Relaxed structures from a DFT study of As on N's site next to interstitial N in GaN (P63mc)

They can include metastable forms and reference structures, such as a clean host or a free molecule. Learned potentials proposed many of the starting structures, and made any amorphous part.

A periodic cell (AsGa78N78, charge +3), relaxed in HSE06:
157
Lattice="11.1438 -2.7574 5.1846 -1.592 -8.2721 10.3692 6.3679 -5.5148 -10.3692" pbc="T T T"
N 7.942 -6.432 -8.402
Ga 6.367 -7.373 -7.741
N 12.758 -7.353 -5.851
N 6.366 -7.359 -5.806
N 9.556 -7.354 -5.834
N 4.768 -4.607 -5.808
Ga 6.375 -9.185 -5.178
Ga 7.964 -6.45 -5.179
Ga 4.769 -6.442 -5.175
Ga 11.144 -6.44 -5.205
N 11.149 -6.449 -3.257
N 6.352 -9.211 -3.226
N 9.553 -9.181 -3.243
N 12.737 -9.194 -3.242
N 15.909 -9.21 -3.157
N 7.953 -6.456 -3.24
N 4.766 -6.449 -3.229
N 3.173 -3.692 -3.235
N 6.347 -3.687 -3.248
Ga 4.761 -10.075 -2.562
Ga 7.97 -10.069 -2.597
Ga 11.139 -10.098 -2.604
Ga 14.298 -10.121 -2.557
Ga 6.358 -7.355 -2.597
Ga 12.735 -7.362 -2.601
Ga 15.898 -7.359 -2.556
Ga 9.553 -7.349 -2.604
Ga 4.764 -4.612 -2.602
Ga 7.925 -4.621 -2.64
N 6.21 -12.865 -0.697
N 11.124 -10.095 -0.651
N 12.741 -7.369 -0.651
N 4.758 -4.595 -0.651
N 7.904 -4.626 -0.697
N 11.172 -4.64 -0.691
N 3.151 -1.839 -0.652
N 7.936 -10.103 -0.647
N 14.317 -10.119 -0.62
N 4.774 -10.048 -0.613
N 9.539 -7.352 -0.649
N 3.173 -7.342 -0.644
N 6.356 -7.342 -0.647
Ga 9.536 -3.842 -0.162
Ga 7.977 -11.904 0.004
Ga 11.11 -11.911 -0.003
Ga 14.312 -11.943 0.007
Ga 9.545 -9.181 -0.001
Ga 12.725 -9.198 0.003
Ga 6.38 -9.139 0.019
Ga 11.149 -6.478 -0.022
Ga 4.766 -6.426 -0.007
Ga 7.944 -6.447 -0.009
Ga 14.324 -6.448 -0.001
Ga 3.173 -3.691 -0.008
Ga 6.342 -3.684 -0.024
Ga 1.584 -0.998 0.048
Ga 4.812 -11.684 0.303
N 9.504 -3.767 1.804
N 9.524 -14.703 1.94
N 7.934 -11.954 1.937
N 11.124 -11.943 1.945
N 11.136 -6.466 1.934
N 1.59 -6.432 1.949
N 4.776 -6.431 1.944
N 7.952 -6.441 1.948
N 3.175 -3.674 1.94
N 6.357 -3.673 1.929
N 14.32 -11.964 1.956
N 3.187 -9.193 1.957
N 6.363 -9.187 1.967
N 9.534 -9.201 1.95
N 12.721 -9.204 1.952
N 4.794 -11.912 2.132
Ga 11.132 -4.657 2.541
Ga 9.541 -12.869 2.585
Ga 12.718 -12.851 2.578
Ga 7.949 -10.109 2.605
Ga 11.127 -10.107 2.594
Ga 14.315 -10.109 2.589
Ga 9.535 -7.369 2.589
Ga 12.732 -7.373 2.588
Ga 3.188 -7.346 2.572
Ga 6.362 -7.345 2.594
Ga 1.592 -4.592 2.579
Ga 4.764 -4.595 2.576
Ga 7.925 -4.61 2.57
Ga 3.177 -1.848 2.594
Ga 6.329 -1.847 2.57
Ga 6.39 -12.884 2.652
Ga 4.777 -10.041 2.687
N 9.546 -12.869 4.54
N 12.741 -12.868 4.526
N 1.605 -10.127 4.529
N 3.201 -7.356 4.522
N 6.368 -7.356 4.549
N 9.54 -7.372 4.547
N 12.727 -7.36 4.539
N 1.59 -4.579 4.53
N 4.776 -4.589 4.529
N 7.954 -4.591 4.529
N 6.376 -12.878 4.581
N 4.776 -10.093 4.606
N 7.951 -10.12 4.561
N 11.133 -10.111 4.55
N 11.11 -4.642 4.56
N 14.439 -15.574 4.799
Ga 1.648 -6.405 5.113
Ga 12.7 -14.673 5.186
Ga 4.767 -11.956 5.178
Ga 7.961 -11.953 5.199
Ga 11.137 -11.948 5.167
Ga 14.3 -11.907 5.195
Ga 3.17 -9.182 5.184
Ga 6.374 -9.185 5.207
Ga 9.541 -9.206 5.191
Ga 12.727 -9.191 5.176
Ga 11.135 -6.489 5.194
Ga 4.781 -6.424 5.164
Ga 7.953 -6.446 5.172
Ga 3.19 -3.67 5.174
Ga 6.357 -3.675 5.177
Ga 9.496 -3.808 5.325
N 12.739 -14.714 7.127
N 11.155 -11.957 7.122
N 3.161 -9.18 7.131
N 1.687 -6.377 7.08
N 4.786 -6.419 7.116
N 7.967 -6.425 7.125
N 11.139 -6.44 7.142
N 7.955 -11.954 7.169
N 6.364 -9.189 7.176
N 9.541 -9.202 7.177
Ga 0.225 -7.381 7.543
Ga 9.571 -12.893 7.727
Ga 4.743 -10.129 7.729
Ga 11.161 -10.125 7.744
Ga 6.371 -7.322 7.738
Ga 12.745 -12.876 7.767
Ga 1.603 -10.144 7.766
Ga 7.944 -10.119 7.763
Ga 3.238 -7.352 7.764
Ga 9.547 -7.341 7.76
N 4.701 -10.123 9.678
N 11.174 -10.124 9.733
N 3.143 -7.348 9.716
N 6.337 -7.29 9.687
N 9.544 -7.34 9.732
N 7.927 -10.113 9.867
Ga 9.616 -9.163 10.216
Ga 6.189 -9.093 10.219
Ga 11.156 -11.993 10.312
Ga 3.136 -9.191 10.363
Ga 7.781 -10.144 11.982
N 6.25 -9.135 12.205
N 11.16 -11.981 12.275
N 9.534 -9.219 12.393
As 9.284 -10.558 13.954

A periodic cell (AsGa78N78, charge +2, net moment 1 μB), relaxed in HSE06:
157
Lattice="11.1438 -2.7574 5.1846 -1.592 -8.2721 10.3692 6.3679 -5.5148 -10.3692" pbc="T T T"
N 7.961 -6.431 -8.403
Ga 6.407 -7.372 -7.725
N 9.555 -7.354 -5.811
N 12.73 -7.366 -5.833
N 6.396 -7.328 -5.791
N 4.78 -4.601 -5.807
Ga 6.404 -9.151 -5.17
Ga 9.557 -9.189 -5.177
Ga 4.785 -6.433 -5.171
Ga 7.982 -6.419 -5.154
Ga 11.139 -6.438 -5.175
N 9.561 -9.179 -3.226
N 12.737 -9.19 -3.215
N 6.433 -9.108 -3.222
N 4.784 -6.435 -3.219
N 7.99 -6.397 -3.205
N 11.152 -6.43 -3.218
N 3.191 -3.682 -3.221
N 6.374 -3.693 -3.223
N 15.921 -9.246 -3.109
Ga 7.98 -10.099 -2.587
Ga 11.138 -10.101 -2.586
Ga 4.861 -9.983 -2.582
Ga 12.736 -7.357 -2.574
Ga 15.915 -7.37 -2.566
Ga 6.402 -7.299 -2.572
Ga 9.56 -7.348 -2.578
Ga 4.78 -4.602 -2.581
Ga 7.971 -4.577 -2.565
Ga 14.295 -10.127 -2.538
N 6.371 -12.858 -0.636
N 4.778 -10.138 -0.64
N 7.96 -10.11 -0.633
N 11.132 -10.087 -0.634
N 14.32 -10.101 -0.604
N 3.198 -7.382 -0.642
N 6.373 -7.353 -0.621
N 12.743 -7.354 -0.627
N 9.548 -7.346 -0.624
N 4.776 -4.607 -0.627
N 7.968 -4.581 -0.599
N 11.142 -4.592 -0.606
N 3.156 -1.844 -0.639
Ga 7.969 -11.94 0.012
Ga 11.116 -11.906 0.007
Ga 14.33 -11.93 -0.014
Ga 3.189 -9.21 0.009
Ga 6.377 -9.193 0.015
Ga 9.542 -9.183 0.013
Ga 12.726 -9.189 0.017
Ga 11.149 -6.458 -0.001
Ga 4.777 -6.444 0.01
Ga 7.959 -6.442 0.024
Ga 14.336 -6.442 0.01
Ga 3.187 -3.683 0.008
Ga 6.355 -3.691 0.014
Ga 9.556 -3.708 0.035
Ga 1.584 -0.922 0.018
Ga 4.828 -11.931 0.092
N 14.334 -11.973 1.947
N 1.62 -6.437 1.937
N 9.543 -14.708 1.959
N 4.777 -11.962 2.004
N 7.953 -11.954 1.965
N 11.103 -11.905 1.96
N 3.19 -9.208 1.958
N 6.358 -9.22 1.965
N 9.533 -9.199 1.967
N 12.742 -9.225 1.966
N 7.94 -6.482 1.977
N 11.166 -6.539 1.952
N 4.782 -6.439 1.961
N 3.188 -3.676 1.959
N 6.374 -3.678 1.966
N 9.533 -3.895 2.057
Ga 6.382 -12.876 2.627
Ga 9.539 -12.869 2.602
Ga 12.679 -12.774 2.61
Ga 4.773 -10.118 2.625
Ga 7.953 -10.123 2.612
Ga 11.124 -10.089 2.612
Ga 14.342 -10.116 2.592
Ga 3.197 -7.365 2.589
Ga 6.348 -7.392 2.603
Ga 9.539 -7.383 2.614
Ga 12.777 -7.406 2.598
Ga 11.266 -4.78 2.61
Ga 7.879 -4.683 2.648
Ga 1.61 -4.609 2.599
Ga 4.766 -4.6 2.599
Ga 3.183 -1.842 2.606
Ga 6.356 -1.843 2.589
N 12.743 -12.896 4.545
N 1.601 -10.126 4.546
N 3.206 -7.364 4.538
N 12.757 -7.378 4.544
N 4.775 -4.599 4.549
N 6.386 -12.861 4.574
N 9.55 -12.873 4.56
N 4.779 -10.122 4.574
N 7.963 -10.116 4.574
N 11.149 -10.122 4.569
N 6.357 -7.384 4.559
N 9.557 -7.374 4.571
N 1.598 -4.6 4.552
N 7.931 -4.64 4.589
N 11.138 -4.646 4.581
N 14.284 -15.774 4.784
Ga 12.682 -14.719 5.211
Ga 4.78 -11.965 5.195
Ga 11.142 -11.967 5.189
Ga 7.969 -11.946 5.215
Ga 3.184 -9.194 5.18
Ga 6.366 -9.211 5.207
Ga 9.555 -9.211 5.205
Ga 12.759 -9.212 5.177
Ga 7.939 -6.483 5.188
Ga 11.172 -6.494 5.202
Ga 1.648 -6.434 5.187
Ga 4.778 -6.436 5.18
Ga 6.351 -3.687 5.207
Ga 9.506 -3.884 5.387
N 11.153 -11.975 7.135
N 3.177 -9.184 7.129
N 1.619 -6.429 7.138
N 4.769 -6.421 7.129
N 7.954 -6.428 7.128
N 11.176 -6.434 7.137
N 12.739 -14.721 7.15
N 7.975 -11.919 7.196
N 6.368 -9.194 7.189
N 9.565 -9.188 7.187
Ga 4.741 -10.132 7.737
Ga 11.197 -10.138 7.72
Ga 6.357 -7.32 7.74
Ga 9.564 -7.305 7.724
Ga 9.562 -12.872 7.795
Ga 12.747 -12.884 7.783
Ga 1.609 -10.116 7.778
Ga 7.968 -10.088 7.792
Ga 3.196 -7.351 7.782
Ga 0.026 -7.34 7.755
N 11.242 -10.151 9.663
N 4.686 -10.146 9.685
N 3.185 -7.354 9.738
N 6.347 -7.28 9.684
N 9.576 -7.246 9.653
N 7.967 -10.034 9.932
Ga 9.793 -9.063 10.126
Ga 6.145 -9.092 10.188
Ga 11.165 -11.966 10.361
Ga 3.131 -9.188 10.379
Ga 7.986 -9.369 11.899
N 9.821 -8.909 12.057
N 6.193 -9.024 12.17
N 11.149 -11.965 12.313
As 8.604 -10.804 13.561

A periodic cell (AsGa78N78, charge +2, net moment 1 μB), relaxed in HSE06:
157
Lattice="11.1438 -2.7574 5.1846 -1.592 -8.2721 10.3692 6.3679 -5.5148 -10.3692" pbc="T T T"
N 7.982 -6.438 -8.4
Ga 6.386 -7.338 -7.767
N 9.558 -7.377 -5.778
N 6.375 -7.331 -5.823
N 12.732 -7.334 -5.832
N 4.78 -4.593 -5.829
Ga 6.331 -9.17 -5.252
Ga 4.778 -6.423 -5.184
Ga 7.964 -6.435 -5.173
Ga 11.149 -6.432 -5.174
N 6.277 -9.154 -3.308
N 12.821 -9.158 -3.284
N 15.946 -9.187 -3.23
N 4.771 -6.424 -3.234
N 7.97 -6.442 -3.205
N 11.143 -6.448 -3.21
N 3.187 -3.682 -3.231
N 6.367 -3.684 -3.238
N 9.553 -9.268 -3.043
Ga 7.731 -10.24 -2.853
Ga 11.369 -10.221 -2.787
Ga 4.725 -10.112 -2.606
Ga 14.38 -10.108 -2.585
Ga 6.353 -7.341 -2.609
Ga 9.558 -7.323 -2.57
Ga 12.752 -7.34 -2.587
Ga 15.925 -7.349 -2.596
Ga 4.777 -4.592 -2.591
Ga 7.958 -4.576 -2.601
Ga 9.533 -9.925 -1.076
N 7.7 -10.395 -0.919
N 11.321 -10.288 -0.803
N 4.748 -10.116 -0.656
N 6.362 -7.34 -0.656
N 6.311 -12.95 -0.648
N 14.338 -10.107 -0.639
N 3.175 -7.353 -0.647
N 12.732 -7.356 -0.634
N 4.777 -4.593 -0.634
N 11.165 -4.563 -0.634
N 7.941 -4.496 -0.648
N 3.184 -1.85 -0.637
N 9.575 -7.143 -0.546
Ga 7.885 -12.08 -0.006
Ga 11.194 -12.053 0.008
Ga 4.763 -11.959 -0.009
Ga 14.328 -11.952 -0.013
Ga 6.344 -9.211 -0.04
Ga 12.745 -9.19 -0.012
Ga 4.754 -6.431 -0.008
Ga 14.342 -6.437 0.001
Ga 7.842 -6.255 0.007
Ga 3.188 -3.682 0.012
Ga 6.334 -3.629 0.007
Ga 1.582 -0.965 0.017
Ga 11.226 -6.354 0.055
As 8.905 -8.502 0.593
N 4.783 -11.955 1.946
N 7.962 -11.933 1.938
N 11.13 -11.932 1.943
N 14.299 -11.941 1.939
N 3.185 -9.201 1.936
N 6.368 -9.211 1.936
N 12.736 -9.18 1.934
N 4.79 -6.435 1.949
N 9.543 -14.694 1.952
N 1.597 -6.435 1.962
N 7.97 -6.387 1.979
N 11.172 -6.399 1.998
N 3.192 -3.68 1.974
N 6.358 -3.658 1.964
N 9.563 -3.664 1.959
N 9.597 -9.054 2.182
Ga 6.363 -12.873 2.6
Ga 9.546 -12.863 2.595
Ga 12.727 -12.868 2.591
Ga 4.765 -10.122 2.583
Ga 11.199 -10.11 2.61
Ga 14.33 -10.108 2.581
Ga 3.193 -7.37 2.561
Ga 6.378 -7.361 2.581
Ga 12.753 -7.348 2.614
Ga 1.607 -4.602 2.61
Ga 4.781 -4.599 2.598
Ga 11.163 -4.56 2.617
Ga 7.96 -4.538 2.606
Ga 3.194 -1.845 2.612
Ga 6.362 -1.814 2.588
Ga 7.91 -10.14 2.665
Ga 9.6 -7.159 2.79
N 14.316 -15.626 4.543
N 9.548 -12.873 4.546
N 12.724 -12.867 4.537
N 1.595 -10.118 4.539
N 4.786 -10.12 4.535
N 3.199 -7.384 4.504
N 6.394 -7.372 4.527
N 7.972 -4.59 4.545
N 6.377 -12.875 4.552
N 7.964 -10.124 4.574
N 11.147 -10.112 4.551
N 12.738 -7.356 4.564
N 1.599 -4.602 4.588
N 4.786 -4.606 4.581
N 11.136 -4.614 4.565
N 9.556 -7.317 4.665
Ga 1.599 -6.49 5.106
Ga 4.785 -6.485 5.126
Ga 6.401 -3.649 5.14
Ga 12.736 -14.699 5.182
Ga 4.779 -11.954 5.179
Ga 7.964 -11.965 5.203
Ga 11.141 -11.954 5.184
Ga 14.312 -11.952 5.173
Ga 3.191 -9.215 5.169
Ga 6.365 -9.203 5.192
Ga 9.557 -9.194 5.193
Ga 12.737 -9.192 5.195
Ga 7.936 -6.413 5.22
Ga 11.174 -6.424 5.248
Ga 3.193 -3.698 5.186
Ga 9.561 -3.67 5.191
N 1.582 -6.539 7.038
N 12.74 -14.704 7.135
N 7.97 -11.963 7.147
N 11.145 -11.959 7.13
N 3.189 -9.217 7.124
N 6.378 -9.221 7.135
N 9.553 -9.197 7.134
N 4.797 -6.517 7.072
N 7.95 -6.429 7.158
N 11.162 -6.431 7.186
Ga 3.184 -7.391 7.736
Ga 9.563 -12.865 7.787
Ga 12.739 -12.868 7.771
Ga 1.595 -10.121 7.775
Ga 4.779 -10.121 7.772
Ga 7.972 -10.124 7.778
Ga 11.141 -10.12 7.757
Ga -0.018 -7.389 7.768
Ga 6.39 -7.402 7.778
Ga 9.551 -7.362 7.764
N 4.767 -10.088 9.727
N 7.976 -10.113 9.727
N 11.136 -10.114 9.7
N 6.4 -7.406 9.723
N 9.542 -7.358 9.709
N 3.179 -7.347 9.704
Ga 7.983 -11.928 10.377
Ga 11.165 -11.934 10.363
Ga 3.174 -9.198 10.365
Ga 6.386 -9.222 10.37
Ga 9.559 -9.189 10.357
N 11.153 -11.963 12.313
N 6.365 -9.187 12.32
N 9.557 -9.189 12.314
Ga 7.96 -10.098 12.962

A periodic cell (AsGa78N78, net moment 1 μB), relaxed in HSE06:
157
Lattice="11.1438 -2.7574 5.1846 -1.592 -8.2721 10.3692 6.3679 -5.5148 -10.3692" pbc="T T T"
N 7.979 -6.436 -8.399
Ga 6.385 -7.339 -7.766
N 9.56 -7.374 -5.783
N 6.381 -7.333 -5.823
N 12.732 -7.328 -5.831
N 4.777 -4.593 -5.828
Ga 6.344 -9.172 -5.241
Ga 9.563 -9.205 -5.154
Ga 4.785 -6.425 -5.183
Ga 7.969 -6.434 -5.167
Ga 11.146 -6.428 -5.172
N 6.298 -9.153 -3.303
N 12.821 -9.156 -3.288
N 15.946 -9.185 -3.228
N 4.769 -6.423 -3.235
N 7.969 -6.436 -3.209
N 11.145 -6.44 -3.216
N 3.18 -3.683 -3.233
N 6.363 -3.683 -3.236
N 9.568 -9.257 -3.049
Ga 7.77 -10.229 -2.82
Ga 11.36 -10.228 -2.793
Ga 4.748 -10.104 -2.591
Ga 14.375 -10.107 -2.583
Ga 6.357 -7.337 -2.602
Ga 12.744 -7.342 -2.588
Ga 15.924 -7.348 -2.595
Ga 4.772 -4.592 -2.591
Ga 7.955 -4.58 -2.588
Ga 9.559 -7.322 -2.542
Ga 9.59 -10.011 -0.992
N 7.674 -10.44 -0.927
N 11.42 -10.377 -0.851
N 6.347 -7.32 -0.658
N 6.302 -12.967 -0.646
N 4.764 -10.101 -0.643
N 14.358 -10.111 -0.638
N 3.168 -7.351 -0.649
N 12.722 -7.365 -0.634
N 9.545 -7.047 -0.568
N 4.766 -4.588 -0.636
N 11.172 -4.554 -0.634
N 7.925 -4.485 -0.64
N 3.178 -1.854 -0.638
Ga 7.877 -12.09 -0.007
Ga 11.223 -12.089 0.003
Ga 14.338 -11.957 -0.013
Ga 4.771 -11.945 -0.009
Ga 6.405 -9.192 -0.022
Ga 12.74 -9.214 -0.024
Ga 4.751 -6.43 -0.012
Ga 11.209 -6.354 0.05
Ga 14.331 -6.443 -0.001
Ga 7.849 -6.264 0.031
Ga 3.179 -3.684 0.009
Ga 6.328 -3.629 0.009
Ga 1.575 -0.973 0.018
As 8.952 -8.544 0.501
N 4.781 -11.952 1.949
N 7.958 -11.926 1.94
N 11.135 -11.936 1.94
N 14.31 -11.943 1.942
N 3.178 -9.2 1.938
N 12.731 -9.184 1.929
N 4.782 -6.429 1.947
N 9.539 -14.69 1.953
N 6.348 -9.207 1.956
N 1.593 -6.431 1.956
N 7.949 -6.351 2
N 11.159 -6.401 1.996
N 3.187 -3.676 1.968
N 9.561 -3.657 1.962
N 6.348 -3.645 1.966
N 9.578 -9.052 2.197
Ga 6.365 -12.867 2.6
Ga 9.544 -12.855 2.59
Ga 12.733 -12.864 2.593
Ga 4.762 -10.118 2.587
Ga 11.173 -10.1 2.595
Ga 14.325 -10.107 2.579
Ga 3.189 -7.367 2.557
Ga 6.379 -7.355 2.575
Ga 12.739 -7.352 2.604
Ga 1.606 -4.598 2.609
Ga 4.775 -4.595 2.599
Ga 11.155 -4.566 2.615
Ga 7.952 -4.527 2.613
Ga 3.191 -1.843 2.614
Ga 6.359 -1.807 2.59
Ga 7.918 -10.112 2.651
Ga 9.562 -7.178 2.761
N 14.32 -15.619 4.548
N 9.546 -12.869 4.543
N 12.727 -12.864 4.539
N 1.591 -10.121 4.54
N 4.779 -10.121 4.541
N 11.141 -10.112 4.547
N 3.194 -7.385 4.499
N 6.393 -7.372 4.526
N 6.373 -12.874 4.553
N 7.958 -10.124 4.574
N 12.729 -7.357 4.558
N 1.605 -4.599 4.58
N 4.784 -4.603 4.576
N 7.971 -4.579 4.554
N 11.129 -4.616 4.564
N 9.548 -7.314 4.656
Ga 1.601 -6.481 5.108
Ga 4.784 -6.485 5.118
Ga 6.396 -3.644 5.142
Ga 12.737 -14.696 5.184
Ga 4.776 -11.953 5.183
Ga 7.961 -11.961 5.201
Ga 11.14 -11.95 5.18
Ga 14.323 -11.95 5.173
Ga 3.186 -9.214 5.172
Ga 6.363 -9.202 5.188
Ga 9.55 -9.189 5.184
Ga 12.73 -9.193 5.188
Ga 7.934 -6.408 5.216
Ga 11.162 -6.428 5.237
Ga 9.56 -3.665 5.194
N 1.584 -6.536 7.034
N 12.738 -14.703 7.138
N 7.967 -11.964 7.148
N 11.144 -11.954 7.129
N 3.185 -9.217 7.126
N 6.378 -9.225 7.134
N 9.55 -9.195 7.131
N 4.8 -6.531 7.055
N 7.951 -6.428 7.157
N 11.16 -6.429 7.179
Ga 3.185 -7.383 7.736
Ga 9.561 -12.865 7.788
Ga 12.735 -12.867 7.771
Ga 1.59 -10.121 7.774
Ga 4.776 -10.121 7.773
Ga 7.972 -10.126 7.778
Ga 11.139 -10.116 7.756
Ga -0.012 -7.382 7.772
Ga 6.389 -7.403 7.776
Ga 9.552 -7.36 7.765
N 4.764 -10.088 9.727
N 7.987 -10.122 9.728
N 11.139 -10.111 9.698
N 3.183 -7.358 9.707
N 6.428 -7.442 9.722
N 9.553 -7.36 9.71
Ga 7.977 -11.939 10.377
Ga 11.164 -11.93 10.365
Ga 3.17 -9.202 10.366
Ga 6.394 -9.244 10.373
Ga 9.563 -9.189 10.362
N 11.148 -11.961 12.315
N 6.368 -9.188 12.324
N 9.561 -9.184 12.318
Ga 7.965 -10.094 12.966

A periodic cell (AsGa78N78, charge +1), relaxed in HSE06:
157
Lattice="11.1438 -2.7574 5.1846 -1.592 -8.2721 10.3692 6.3679 -5.5148 -10.3692" pbc="T T T"
N 7.969 -6.429 -8.423
Ga 6.372 -7.341 -7.776
N 6.365 -7.353 -5.837
N 9.557 -7.351 -5.82
N 12.743 -7.334 -5.844
N 4.768 -4.595 -5.826
Ga 6.351 -9.193 -5.228
Ga 4.791 -6.428 -5.19
Ga 7.945 -6.44 -5.212
Ga 11.159 -6.425 -5.211
N 6.348 -9.181 -3.277
N 12.765 -9.176 -3.261
N 7.955 -6.411 -3.267
N 11.177 -6.417 -3.264
N 9.558 -9.187 -3.203
N 15.929 -9.19 -3.24
N 4.845 -6.42 -3.241
N 3.177 -3.68 -3.226
N 6.363 -3.664 -3.235
Ga 7.904 -10.148 -2.717
Ga 11.208 -10.143 -2.689
Ga 9.563 -7.276 -2.704
Ga 4.79 -10.129 -2.608
Ga 14.345 -10.1 -2.588
Ga 6.406 -7.357 -2.605
Ga 12.742 -7.352 -2.598
Ga 15.917 -7.357 -2.594
Ga 4.781 -4.589 -2.594
Ga 7.941 -4.585 -2.583
N 7.883 -10.132 -0.765
N 9.542 -7.267 -0.753
N 4.763 -10.114 -0.656
N 11.198 -10.137 -0.741
N 6.378 -12.854 -0.643
N 14.352 -10.114 -0.641
Ga 9.508 -9.162 -0.6
N 3.205 -7.352 -0.637
N 6.38 -7.354 -0.646
N 12.727 -7.362 -0.635
N 4.777 -4.595 -0.641
N 7.944 -4.577 -0.638
N 11.144 -4.607 -0.622
N 3.192 -1.831 -0.638
Ga 11.169 -11.966 -0.021
Ga 14.346 -11.958 -0.016
Ga 4.777 -11.947 -0.008
Ga 7.96 -11.926 -0.022
Ga 6.343 -9.192 -0.024
Ga 12.768 -9.203 -0.022
Ga 4.792 -6.428 0.009
Ga 7.952 -6.409 -0.017
Ga 11.137 -6.441 -0.007
Ga 14.321 -6.438 0.004
Ga 3.197 -3.668 0.003
Ga 6.355 -3.662 -0.003
Ga 1.61 -0.9 -0.007
As 9.911 -9.41 1.659
N 11.232 -12.083 1.943
N 14.352 -11.962 1.946
N 4.772 -11.946 1.95
N 3.127 -9.183 1.94
N 6.242 -9.183 1.927
N 12.898 -9.201 1.945
N 7.897 -6.334 1.932
N 9.564 -3.695 1.946
N 6.329 -3.638 1.946
N 9.54 -14.677 1.954
N 7.969 -11.899 1.951
N 11.125 -6.47 1.964
N 1.596 -6.42 1.978
N 4.772 -6.428 1.96
N 3.185 -3.667 1.957
Ga 12.816 -12.978 2.587
Ga 6.354 -12.884 2.585
Ga 9.563 -12.85 2.606
Ga 4.674 -10.109 2.589
Ga 14.465 -10.126 2.596
Ga 3.18 -7.353 2.589
Ga 6.368 -7.351 2.598
Ga 12.749 -7.37 2.617
Ga 1.605 -4.587 2.613
Ga 4.768 -4.591 2.593
Ga 11.169 -4.581 2.588
Ga 7.916 -4.51 2.581
Ga 3.189 -1.833 2.59
Ga 6.359 -1.812 2.576
Ga 11.623 -10.386 2.768
Ga 7.58 -10.202 2.803
Ga 9.454 -6.978 2.803
N 8.975 -8.855 2.971
N 14.338 -15.626 4.539
N 6.348 -12.884 4.532
N 9.545 -12.854 4.549
N 12.739 -12.881 4.539
N 1.577 -10.119 4.55
N 4.736 -10.108 4.543
N 3.184 -7.364 4.534
N 7.952 -4.564 4.533
N 11.17 -4.567 4.54
N 11.211 -10.143 4.603
N 6.378 -7.358 4.551
N 12.743 -7.347 4.562
N 1.6 -4.597 4.564
N 4.779 -4.593 4.552
N 7.812 -10.209 4.704
N 9.573 -7.173 4.706
Ga 9.508 -9.164 4.998
Ga 1.586 -6.454 5.145
Ga 12.747 -14.715 5.186
Ga 11.144 -11.981 5.227
Ga 14.321 -11.951 5.176
Ga 4.766 -11.945 5.181
Ga 3.157 -9.194 5.191
Ga 12.771 -9.172 5.232
Ga 4.772 -6.445 5.159
Ga 7.917 -6.378 5.248
Ga 3.189 -3.675 5.179
Ga 9.56 -3.674 5.177
Ga 6.372 -3.649 5.161
Ga 7.932 -12.018 5.252
Ga 6.296 -9.18 5.255
Ga 11.202 -6.376 5.253
N 9.544 -9.188 7.05
N 12.738 -14.708 7.139
N 3.176 -9.191 7.142
N 1.591 -6.466 7.096
N 4.777 -6.459 7.108
N 7.956 -11.976 7.182
N 11.129 -11.955 7.158
N 6.347 -9.185 7.182
N 7.94 -6.419 7.175
N 11.168 -6.419 7.183
Ga 7.974 -10.106 7.738
Ga 11.118 -10.095 7.737
Ga 9.552 -7.368 7.732
Ga 9.552 -12.871 7.799
Ga 12.71 -12.872 7.786
Ga 1.595 -10.114 7.778
Ga 4.761 -10.108 7.793
Ga 0.006 -7.361 7.768
Ga 3.183 -7.353 7.765
Ga 6.366 -7.355 7.794
N 4.767 -10.099 9.739
N 7.971 -10.117 9.705
N 11.136 -10.116 9.7
N 6.383 -7.363 9.736
N 9.552 -7.368 9.698
N 3.186 -7.331 9.729
Ga 6.384 -9.209 10.348
Ga 9.554 -9.198 10.348
Ga 7.959 -11.946 10.355
Ga 11.139 -11.945 10.358
Ga 3.182 -9.174 10.37
N 11.152 -11.953 12.314
N 6.402 -9.258 12.301
N 9.566 -9.203 12.308
Ga 7.991 -10.139 12.956
